Simulation summary

compound	symmetry	case	functional	remark	result
Zn4S3Se	P-4m2	-	MACE-MPA-0 (machine-learned potential)	-	polycrystalline shear modulus in the Voigt-Reuss-Hill approximation 29.71 GPa; Hill Young's modulus EH 77.57 GPa; elastic stiffness constant C11 115.7 GPa; elastic stiffness constant C12 28.71 GPa; elastic stiffness constant C13 54.90 GPa; elastic stiffness constant C33 89.13 GPa
Nb3Pt4Si4W	No. 6	-	PET-OMat-S (machine-learned potential)	-	polycrystalline shear modulus in the Voigt-Reuss-Hill approximation 83.11 GPa; Hill Young's modulus EH 221.2 GPa; polycrystalline Poisson's ratio ν (Hill average) 0.331; longitudinal sound velocity vl (polycrystalline) 5.169 km/s; transverse sound velocity vt of the polycrystalline aggregate 2.598 km/s; Debye temperature from elastic wave velocities 349.9 K
AgCuIn2S4	No. 121	-	PET-MAD-S 1.6 (machine-learned potential)	-	polycrystalline shear modulus in the Voigt-Reuss-Hill approximation 18.03 GPa; Hill Young's modulus EH 49.41 GPa; elastic stiffness constant C11 77.37 GPa; elastic stiffness constant C12 60.65 GPa; elastic stiffness constant C13 55.21 GPa; elastic stiffness constant C33 75.04 GPa
Fe5GaTi4	No. 123	-	PET-OMat-S (machine-learned potential)	-	polycrystalline shear modulus in the Voigt-Reuss-Hill approximation 95.41 GPa; Hill Young's modulus EH 242.3 GPa; elastic stiffness constant C11 330.2 GPa; elastic stiffness constant C12 99.02 GPa; elastic stiffness constant C13 94.29 GPa; elastic stiffness constant C33 344.2 GPa
Cl4Li2Mn	No. 121	-	MACE-MPA-0 (machine-learned potential)	-	polycrystalline shear modulus in the Voigt-Reuss-Hill approximation 6.49 GPa; Hill Young's modulus EH 16.69 GPa; elastic stiffness constant C11 16.09 GPa; elastic stiffness constant C12 8.81 GPa; elastic stiffness constant C13 11.89 GPa; elastic stiffness constant C33 23.89 GPa
IrSeF	P3m1	on the lattice of IrSF	LDA	doubtful: it relaxed to a cell whose proportions differ from the given one's by over 8%	polycrystalline shear modulus in the Voigt-Reuss-Hill approximation 41.93 GPa; Hill Young's modulus EH 114.8 GPa; elastic stiffness constant C11 271.7 GPa; elastic stiffness constant C12 129.7 GPa; elastic stiffness constant C13 126.3 GPa; elastic stiffness constant C33 133.1 GPa
HfNW	No. 129	-	r²SCAN	doubtful	polycrystalline shear modulus in the Voigt-Reuss-Hill approximation 160.0 GPa; Hill Young's modulus EH 404.2 GPa; elastic stiffness constant C44 141.4 GPa; polycrystalline Poisson's ratio ν (Hill average) 0.263; longitudinal sound velocity vl (polycrystalline) 5.620 km/s; transverse sound velocity vt of the polycrystalline aggregate 3.187 km/s
BaO6PbSn2	No. 38	-	SevenNet-l3i5 (machine-learned potential)	-	polycrystalline shear modulus in the Voigt-Reuss-Hill approximation 71.03 GPa; Hill Young's modulus EH 178.6 GPa; polycrystalline Poisson's ratio ν (Hill average) 0.257; longitudinal sound velocity vl (polycrystalline) 5.298 km/s; transverse sound velocity vt of the polycrystalline aggregate 3.028 km/s; Debye temperature from elastic wave velocities 410.5 K
Co2TiSi2	I4/mmm	-	PET-OMat-S (machine-learned potential)	-	polycrystalline shear modulus in the Voigt-Reuss-Hill approximation 74.62 GPa; Hill Young's modulus EH 195.9 GPa; elastic stiffness constant C11 248.8 GPa; elastic stiffness constant C12 135.7 GPa; elastic stiffness constant C13 124.9 GPa; elastic stiffness constant C33 302.1 GPa
Cu12Mn3Sc	No. 123	-	MACE-MPA-0 (machine-learned potential)	not the ground state	polycrystalline shear modulus in the Voigt-Reuss-Hill approximation 41.46 GPa; Hill Young's modulus EH 111.5 GPa; elastic stiffness constant C11 150.7 GPa; elastic stiffness constant C12 99.17 GPa; elastic stiffness constant C13 108.4 GPa; elastic stiffness constant C33 139.0 GPa
K2AgCuTe2	P-6m2	-	SevenNet-0 (machine-learned potential)	-	polycrystalline shear modulus in the Voigt-Reuss-Hill approximation 11.93 GPa; Hill Young's modulus EH 31.03 GPa; elastic stiffness constant C11 70.55 GPa; elastic stiffness constant C12 42.40 GPa; elastic stiffness constant C13 7.72 GPa; elastic stiffness constant C33 25.08 GPa
Cl6Cs2Th	No. 225	-	GGA-PBEsol	-	polycrystalline shear modulus in the Voigt-Reuss-Hill approximation 4.58 GPa; Hill Young's modulus EH 11.85 GPa; elastic stiffness constant C11 14.59 GPa; elastic stiffness constant C12 6.97 GPa; elastic stiffness constant C44 5.19 GPa
Ag6CaGe2	No. 123	in the CaAg6Sn2 lattice	MACE-MPA-0 (machine-learned potential)	-	polycrystalline shear modulus in the Voigt-Reuss-Hill approximation 13.23 GPa; Hill Young's modulus EH 35.27 GPa; elastic stiffness constant C11 57.95 GPa; elastic stiffness constant C12 13.18 GPa; elastic stiffness constant C13 31.84 GPa; elastic stiffness constant C33 49.31 GPa
Nb8Rh	No. 139	-	MACE-MPA-0 (machine-learned potential)	-	polycrystalline shear modulus in the Voigt-Reuss-Hill approximation 39.19 GPa; Hill Young's modulus EH 110.3 GPa; elastic stiffness constant C11 314.0 GPa; elastic stiffness constant C12 145.3 GPa; elastic stiffness constant C13 147.5 GPa; elastic stiffness constant C33 284.4 GPa
Ag3Mg4Ru	No. 123	-	PET-OMat-S (machine-learned potential)	-	polycrystalline shear modulus in the Voigt-Reuss-Hill approximation 29.69 GPa; Hill Young's modulus EH 77.93 GPa; elastic stiffness constant C11 90.27 GPa; elastic stiffness constant C12 65.22 GPa; elastic stiffness constant C13 56.73 GPa; elastic stiffness constant C33 86.24 GPa
Br6PdS2	No. 2	in the PdSe2Br6 lattice	SevenNet-0+D3(BJ) (machine-learned potential)	doubtful: it relaxed to a cell whose proportions differ from the given one's by over 8%	polycrystalline shear modulus in the Voigt-Reuss-Hill approximation 2.23 GPa; Hill Young's modulus EH 6.09 GPa; polycrystalline Poisson's ratio ν (Hill average) 0.363
V2Al	I4/mmm	-	PET-OMat-S (machine-learned potential)	-	polycrystalline shear modulus in the Voigt-Reuss-Hill approximation 72.10 GPa; Hill Young's modulus EH 186.3 GPa; elastic stiffness constant C11 223.7 GPa; elastic stiffness constant C12 157.5 GPa; elastic stiffness constant C13 97.80 GPa; elastic stiffness constant C33 206.0 GPa
HfMn2Ni9	No. 139	I4/mmm-ordered, unlike-pair fraction 67%	PET-OMat-S (machine-learned potential)	-	polycrystalline shear modulus in the Voigt-Reuss-Hill approximation 86.19 GPa; Hill Young's modulus EH 221.3 GPa; highest Γ-point phonon frequency of the simulation cell 288.5 cm⁻¹; relative energy E_rel (reference: P4/mmm ordering) 14.88 meV/atom; polycrystalline Poisson's ratio ν (Hill average) 0.284; longitudinal sound velocity vl (polycrystalline) 5.454 km/s
Co8Pt	No. 139	-	MACE-MPA-0 (machine-learned potential)	-	polycrystalline shear modulus in the Voigt-Reuss-Hill approximation 110.8 GPa; Hill Young's modulus EH 282.4 GPa; elastic stiffness constant C11 378.6 GPa; elastic stiffness constant C12 93.95 GPa; elastic stiffness constant C13 157.8 GPa; elastic stiffness constant C33 306.6 GPa
Cs2CdClI3	Immm	-	GGA-PBEsol	-	polycrystalline shear modulus in the Voigt-Reuss-Hill approximation 4.62 GPa; Hill Young's modulus EH 12.55 GPa; polycrystalline Poisson's ratio ν (Hill average) 0.358; longitudinal sound velocity vl (polycrystalline) 2.163 km/s; transverse sound velocity vt of the polycrystalline aggregate 1.017 km/s
Be4CdS3Te2	No. 44	-	PET-OMAD-S (machine-learned potential)	-	polycrystalline shear modulus in the Voigt-Reuss-Hill approximation 35.30 GPa; Hill Young's modulus EH 90.57 GPa; polycrystalline Poisson's ratio ν (Hill average) 0.283; longitudinal sound velocity vl (polycrystalline) 5.172 km/s; transverse sound velocity vt of the polycrystalline aggregate 2.845 km/s; Debye temperature from elastic wave velocities 353.6 K
PbMnWO6	P312	on the lattice of BaMnWO6	r²SCAN	-	polycrystalline shear modulus in the Voigt-Reuss-Hill approximation 36.84 GPa; Hill Young's modulus EH 95.56 GPa; elastic stiffness constant C11 193.0 GPa; elastic stiffness constant C12 82.02 GPa; elastic stiffness constant C13 32.52 GPa; elastic stiffness constant C33 93.01 GPa
AgCo3Sn3	No. 8	-	PET-OMat-S (machine-learned potential)	-	polycrystalline shear modulus in the Voigt-Reuss-Hill approximation 32.59 GPa; Hill Young's modulus EH 87.95 GPa; polycrystalline Poisson's ratio ν (Hill average) 0.349; longitudinal sound velocity vl (polycrystalline) 4.018 km/s; transverse sound velocity vt of the polycrystalline aggregate 1.934 km/s; Debye temperature from elastic wave velocities 249.6 K
MgPd5Al2	I4/mmm	-	PET-OMat-S (machine-learned potential)	-	polycrystalline shear modulus in the Voigt-Reuss-Hill approximation 52.55 GPa; Hill Young's modulus EH 139.0 GPa; elastic stiffness constant C11 189.1 GPa; elastic stiffness constant C12 93.86 GPa; elastic stiffness constant C13 111.4 GPa; elastic stiffness constant C33 163.4 GPa